[r²SCAN] Y2Bi4O9 (space group C2/m): average nearest-neighbor distance at the 8-coordinate Y site = 2.408 Å